| crystal | symmetry | case | functional | density of states N(E) averaged over approximately EF ± 0.2 eV [states/eV per atom] |
|---|---|---|---|---|
| Pt2AgB | P21/m | (100) surface, 11.2 Å film | DFT-HSE06 | 0.243 |
| Zr2MnRh | - | (110) thin film, approx. thickness 11 Å, Fe instead of the outermost Mn | DFT-r2SCAN | 0.678 |